First-principles data

PET-OMAD, anharmonic (SCPH), at 300 K, on a structure that the potential relaxed and DFT didn't run on Ba3GeO5 [I4/mcm], temperature: 300 finished: volume at 300 K by SCPH in a learned potential = 17.33 Å³ per atom